{"compound": "Ag3PTe4", "space_group": "Pmn21", "method": "G0W0 with the Wannier-Mott model (from r2SCAN)", "remark": "with the binding by the Wannier-Mott model", "calculated Eg^opt (G0W0+BSE) [eV]": 0.52, "lowest G₀W₀-BSE excitation energy at Q = 0 [eV]": 0.52}
{"compound": "ZrGeO4 (zirconium orthogermanate)", "space_group": "I4_1/a, tetragonal", "method": "G0W0 with the Bethe-Salpeter equation (from r2SCAN)", "remark": "estimated for the indirect exciton, with the direct one at 5.78 eV", "calculated Eg^opt (G0W0+BSE) [eV]": 5.63}
{"compound": "Y2MoO6", "space_group": "I-42m, tetragonal", "method": "G0W0 with the Bethe-Salpeter equation (from r2SCAN)", "remark": "estimated for the indirect exciton, with the direct one at 4.44 eV", "calculated Eg^opt (G0W0+BSE) [eV]": 4.23}
{"compound": "RbAlBr6", "space_group": "P1, triclinic", "method": "G0W0 with the Bethe-Salpeter equation (from r2SCAN)", "calculated Eg^opt (G0W0+BSE) [eV]": 2.66, "lowest G₀W₀-BSE excitation energy at Q = 0 [eV]": 2.70, "calculated binding energy of the exciton associated with the optical gap [eV]": 2.01}
{"compound": "CsSnSbTe3", "space_group": "P2_1/m, monoclinic", "method": "G0W0 with the Wannier-Mott model (from r2SCAN)", "remark": "with the binding by the Wannier-Mott model", "calculated Eg^opt (G0W0+BSE) [eV]": 1.30, "lowest G₀W₀-BSE excitation energy at Q = 0 [eV]": 1.34}
{"compound": "InGeSe3", "space_group": "R-3", "method": "G0W0 with the Wannier-Mott model (from r2SCAN)", "remark": "estimated for the indirect exciton, with the direct one at 1.93 eV, and with the binding by the Wannier-Mott model", "calculated Eg^opt (G0W0+BSE) [eV]": 1.56}
{"compound": "GaOF", "space_group": "Pnma", "method": "G0W0 with the Bethe-Salpeter equation (from r2SCAN)", "calculated Eg^opt (G0W0+BSE) [eV]": 5.77, "lowest G₀W₀-BSE excitation energy at Q = 0 [eV]": 5.77, "calculated binding energy of the exciton associated with the optical gap [eV]": 0.51}
{"compound": "Hf3SnO8", "space_group": "P2", "method": "G0W0 with the Bethe-Salpeter equation (from r2SCAN)", "remark": "estimated for the indirect exciton, with the direct one at 5.61 eV", "calculated Eg^opt (G0W0+BSE) [eV]": 5.47}
{"compound": "Ca6N3I2F", "space_group": "P-3m1, trigonal", "method": "G0W0 with the Bethe-Salpeter equation (from r2SCAN)", "calculated Eg^opt (G0W0+BSE) [eV]": 3.25, "lowest G₀W₀-BSE excitation energy at Q = 0 [eV]": 3.27, "binding energy Eb of the lowest singlet exciton (G₀W₀ bands) [eV]": 0.236}
{"compound": "Hg2Mo2O7", "space_group": "P2/c, monoclinic", "method": "G0W0 with the Bethe-Salpeter equation (from r2SCAN)", "remark": "estimated for the indirect exciton, with the direct one at 3.47 eV", "calculated Eg^opt (G0W0+BSE) [eV]": 3.33}
{"compound": "Ag3PSe4", "space_group": "Pmn2_1, orthorhombic", "method": "G0W0 with the Wannier-Mott model (from r2SCAN)", "remark": "estimated for the indirect exciton, with the direct one at 1.61 eV, and with the binding by the Wannier-Mott model", "calculated Eg^opt (G0W0+BSE) [eV]": 1.42}
{"compound": "MgIn2O4", "space_group": "Imma", "method": "G0W0 with the Bethe-Salpeter equation (from r2SCAN)", "calculated Eg^opt (G0W0+BSE) [eV]": 3.31, "lowest G₀W₀-BSE excitation energy at Q = 0 [eV]": 3.31, "calculated binding energy of the exciton associated with the optical gap [eV]": 0.21}
{"compound": "SrGa4Se7", "space_group": "Pmn2_1, orthorhombic", "method": "G0W0 with the Wannier-Mott model (from r2SCAN)", "remark": "with the binding by the Wannier-Mott model", "calculated Eg^opt (G0W0+BSE) [eV]": 3.19, "lowest G₀W₀-BSE excitation energy at Q = 0 [eV]": 3.20}
{"compound": "Mg2ScSbO6", "space_group": "R3, rhombohedral", "method": "G0W0 with the Bethe-Salpeter equation (from r2SCAN)", "calculated Eg^opt (G0W0+BSE) [eV]": 6.11, "lowest G₀W₀-BSE excitation energy at Q = 0 [eV]": 6.20, "calculated binding energy of the exciton associated with the optical gap [eV]": 0.53}
{"compound": "Tl2Sn2S5", "space_group": "C2/c, monoclinic", "method": "G0W0 with the Wannier-Mott model (from r2SCAN)", "remark": "with the binding by the Wannier-Mott model", "calculated Eg^opt (G0W0+BSE) [eV]": 2.36, "lowest G₀W₀-BSE excitation energy at Q = 0 [eV]": 2.41, "lab value": "band gap = 1.17 eV"}
{"compound": "AlTaO4 (aluminum orthotantalate)", "space_group": "Pbcn, orthorhombic", "method": "G0W0 with the Bethe-Salpeter equation (from r2SCAN)", "remark": "estimated for the indirect exciton, with the direct one at 5.10 eV", "calculated Eg^opt (G0W0+BSE) [eV]": 4.96}